Computed values

The reaction Ru(C5H5)* + H2 → RuH* + CpH on methylated amorphous SiO2 (a model of SiOCH), with 2.8 Si-CH3 and 1.4 OH per nm², carrying the product of O-H* + RuCp2 → O-Ru(C5H5)* + CpH (1.45 nm² supercell, gas pressure 10 Pa) was studied in transition-state theory on HSE06-D3(BJ)//r²SCAN+rVV10 (remark: not checked against measurements; one patch of a glass that a learned potential made; the slab may have a lower form; with estimated vibrations), where its Arrhenius activation energy of the gaseous product's desorption step, 250 °C equals 2.73 eV and its log10 of the desorption rate constant of the gaseous product in s⁻¹ at 250 °C equals -7.7. the dissociation step *CH3CC(O)CHC → *CH3C + *CCHCO on the (0001) facet of Ru was studied in optB88-vdW//rev-vdW-DF2 (remark: the same calculation in rev-vdW-DF2 missed its lab check), where its barrier height from the adsorbed reactant to the transition state equals 0.38 eV. a shorted capacitor of polar (Pca21) Hf0.5Zr0.5O2 (001) between W(110) electrodes (8 cation planes thick, ordered alloy, bcc W strained to fit the film, abrupt single-domain model, polarization counted from cubic fluorite, with 1/2 H added for each outermost cation at its top interface, polarized toward the top interface) was studied in RPBE on r²SCAN+rVV10 geometries (remark: not checked against measurements; includes any change in the interface's reconstruction), where its energy change from the stoichiometric interface (relative to H2 at 0 K, uncorrected) equals -0.39 eV per H added. Within RPBE//rev-vdW-DF2, the reaction Mo(N(CH3)2)* + H* → Mo* + HN(CH3)2* on Si-terminated tetragonal MoSi2(112) (remark: the saddle is only one stage's, and another may be higher; DFT didn't follow the whole path) is found to have an activation energy relative to the separately adsorbed reactants of 1.25 eV. Within harmonic transition-state theory on optB88-vdW//rev-vdW-DF2, SiH2I2(a) → SiH2I(a) + I(a) on the Si-terminated (10-12) face of NbSi2 (remark: the same calculation in rev-vdW-DF2 missed its lab check on barriers; it probably has a faster way to split) is found to have a log₁₀ of the surface reaction probability per collision from the gas phase at 300 °C of 0.0. Within HSE06 on r²SCAN geometries, an O atom (bonded to 1 In and 2 Ga; 3.22 Å from the defect) at an O vacancy holding one H (charge -1; as H on metal; the missing O was bonded to 1 In, 1 Ga and 1 Zn; nearest metals Zn at 1.6 Å, Ga at 2.1 Å, In at 2.7 Å, In at 3.6 Å and In at 3.7 Å) in amorphous InGaZnO4 with a low mass density of 5.24 g cm⁻³ (remark: such values missed their lab check; a learned potential made the glass; metals trap two of the electrons, and in HSE06 such forms are almost never as stable as charge +1; includes a lasting rearrangement of the glass) is found to have an electric quadrupole coupling constant C_Q of the O-17 nucleus of -3.76 MHz. H interstitial near the amorphous Hf0.5Zr0.5O2/amorphous SiO2 interface (amorphous SiO2 layer, 1.3 Å away from interface 1, bonded to 1 oxygen when the charge is +1 and to 1 silicon when it is -1, Fermi level at the top of the valence band of amorphous Hf0.5Zr0.5O2, with respect to H2 molecules) was studied in hybrid DFT (HSE06) (remark: one site in one model; the H stays a proton, with its electrons on the stack's own atoms; not checked against measurements), where its E^f (q = 0) equals 1.86 eV. GaN (P63mc) with O on 6.25% of the N sites (2.7×10²¹ cm⁻³) (periodic array of neutral dopants, at the undoped r2SCAN lattice, no spin-orbit coupling) was studied in TASK on r²SCAN geometries (remark: the same calculation in HSE06 missed its lab check), where its theoretical E_g(charged) − E_g(neutral) for the undoped host with as many extra electrons in jellium equals -0.101 eV, its increase in the optical gap ΔE_g,opt (undoped host, equal electron density in jellium) equals 2.148 eV, its m*_opt (undoped host + jellium, same electron concentration) equals 0.601 mₑ and its unscreened ω_p of the jellium-compensated pristine host at equal electron concentration equals 2.51 eV. the surface reaction Mo(CO)6(ads) + O(ads) → Mo(CO)5(ads) + CO2(ads) on Mo(110) was studied in optB88-vdW//rev-vdW-DF2 (remark: this method puts whole depositions too far uphill), where its reaction energy at infinite separation of the adsorbed species equals 0.46 eV. Within scalar-relativistic Hartree-Fock, a pair of neutral Li and Cu atoms in vacuum (lowest state found, referenced to the free atoms) (remark: not checked against measurements) is found to have an E_int at R = 0.3 Å of 726.6 eV, an E_int at R = 0.35 Å of 491.6 eV, an E_int at R = 0.4 Å of 347.1 eV, an E_int at R = 0.45 Å of 253.8 eV, an E_int at R = 0.5 Å of 190.4 eV and an E_int at R = 0.6 Å of 111.0 eV. Within r²SCAN+rVV10//rev-vdW-DF2, the reaction WHCl4* → WCl4* + H* on W(110) (remark: the same calculation in rev-vdW-DF2 missed its lab check) is found to have a barrier height from the adsorbed reactant to the transition state of 0.39 eV. Within hybrid DFT (HSE06), tantalum replacing hafnium in monoclinic hafnium oxide (P21/c) (charge-state-specific ground-state geometry) (remark: the supercell may bias an open shell's anisotropy; not checked against measurements) is found to have a strain derivative of the defect formation energy, dE_f/dε, for biaxial tension in the (001) plane, q = -1, E_F at the VBM of -40 meV/% and a strain derivative of the defect formation energy under uniaxial tension along [100], charge state -1, Fermi level at the VBM of -52 meV/%. Within B2GP-PLYP-D3(BJ)//ωB97X-D3(BJ), the gas-phase dissociation SnMe2Br → SnMe2 + Br (remark: not checked against measurements) is found to have a bond dissociation energy D_0 of 2.44 eV. Sodium replacing titanium in tetragonal lead titanate was studied in DD-RSH-CAM (remark: a charge may not be stable), where its emission linewidth at 300 K for electron capture by the -2 charge state equals 0.63 eV. the electron-induced dipolar dissociation of gaseous NbFCl2 into Cl⁻ and NbFCl⁺ was studied in B2GP-PLYP-D3(BJ)//ωB97X-D3(BJ) (remark: not checked against measurements), where its 0 K thermochemical limit for the reaction equals 8.98 eV. Ce-doped monoclinic HfO2 (P21/c) with 12.5% of cation sites substituted (cell and ions relaxed to zero stress, single Hf28Ce4O64 SQS cell) was studied in r²SCAN+rVV10 (remark: not checked against measurements), where its bulk modulus (Voigt–Reuss–Hill average) equals 164 GPa and its modulus of rigidity (Hill average) equals 85 GPa.